| crystal | system | method | remark | TS energy shift, covered minus clean surface, gas-referenced [eV] |
|---|---|---|---|---|
| the reaction (CH3)3CNH2* → CH3C(CH2)(CH3)NH2* + H* on Rh(111) precovered with 1.9 (Cp) per nm² | 1.57 nm² cell | RPBE//rev-vdW-DF2 | the clean surface's cell may differ in width | 0.59 |
| surface reaction *HCl → *Cl + *H on the Ru(0001) surface already carrying 6.9 chlorine atoms per nm² | slab cell with a surface area of 1.02 nm² | RPBE//rev-vdW-DF2 | the saddle is mainly another motion than the bond's breaking; it binds differently on the clean surface; the clean surface's value is doubtful | 0.80 |
| reaction of adsorbed IrF6 with adsorbed B to give adsorbed IrF5 and adsorbed BF on Ir(111) pre-covered with 21.3 B atoms per nm² | slab cell with a surface area of 1.03 nm² | r2SCAN+rVV10//rev-vdW-DF2 | the same calculation in rev-vdW-DF2 missed its lab check on clean surfaces' barriers; the surface itself rearranges; the search may have missed a lower arrangement of the layer; the clean surface's value is doubtful; the barrier may be too low, as DFT didn't follow the whole path; only an estimate, as no saddle converged; it binds differently on the clean surface | -1.11 |
| the reaction SiHCl3* → SiHCl2* + Cl* on Co/Si-terminated CoSi(100) precovered with 20.5 Co per nm² | 1.17 nm² cell | optB88-vdW//rev-vdW-DF2 | the same calculation in rev-vdW-DF2 missed its lab check on clean surfaces' barriers; it binds differently on the clean surface; further bonds break past the saddle | 0.49 |
| the reaction Al(N(CH3)2)3* → Al(N(CH3)2)2* + N(CH3)2* on Al/Ni-terminated NiAl(110) precovered with 2.4 Me-amd per nm² | 1.64 nm² cell, Me-amd: N,N'-dimethylacetamidinate | RPBE//rev-vdW-DF2 | the saddle has no imaginary mode on a rigid slab | 3.75 |
| reaction Ru(acac)3* → Ru(acac)2* + acac* on Al-terminated RuAl(100) precovered with 14.9 Al per nm² | 1.61 nm² cell, acac: acetylacetonate | optB88-vdW//rev-vdW-DF2 | the same calculation in rev-vdW-DF2 missed its lab check on clean surfaces' barriers; the layer is metastable; the clean surface's value is doubtful; it binds differently on the clean surface | -0.59 |
| the reaction MoO2Br2* → MoO2Br* + Br* on Mo(321) precovered with 10.8 O per nm² | 1.11 nm² cell | r2SCAN+rVV10//rev-vdW-DF2 | the same calculation in rev-vdW-DF2 missed its lab check on clean surfaces' barriers; the layer rearranges into a higher form than its reference, and a lower one may exist; the clean surface's value is doubtful | 3.68 |
| the reaction SiH3CH3* → CH3* + SiH3* on Si-terminated NiSi2(111) precovered with 5.2 CH3 per nm² | 1.15 nm² cell | rev-vdW-DF2 | this method missed its lab check on clean surfaces' barriers; it binds differently on the clean surface | 0.24 |